DFT results

Ga6NiCa in P4/mmm by MS1 => electronic DOS in a window of about ±0.2 eV centered on the Fermi energy 0.277 states/eV per atom
Cs3F2Cl in P-3m1 by LDA (remark: doubtful: it includes the strain energy of another functional's geometry) => E_form -2.57 eV atom⁻¹
Ta6O in C2/m, -1.2% biaxial strain in the (001) plane by HSE12s+SOC => mean atomic volume 16.0 Å3/atom
CuAuSc in Cmcm by LDA (remark: doubtful: it includes the strain energy of another functional's geometry) => E_form -0.51 eV atom⁻¹
Al4Ni2ScCa in Amm2 by r2SCAN => λ_ep 0.326, electron mean free path λ (300 K) 7.026 nm
VLa2MgO6 in R-3 by r2SCAN => E_form -3.34 eV atom⁻¹
AlInCu2S4 in I-42m by PBEsol => mean atomic volume 19.3 Å3/atom
silver thiophosphate (Ag3PS4) in I-42m by LDA => E_form -0.24 eV atom⁻¹
ZnSnO3 in Amm2 by PBEsol (remark: without LO-TO splitting) => maximum zone-center phonon frequency (no LO-TO splitting) 722 cm-1
Al5In in Pmmm by WC => calculated energy gap 0.00 eV
VNbFeO6 in P1 by PBEsol => lowest zone-centre optic mode frequency (negative when imaginary) 101.2 cm-1
Sn2PtS3Se3 in P3m1 by SCAN+rVV10 => conduction-band effective mass 0.42 m₀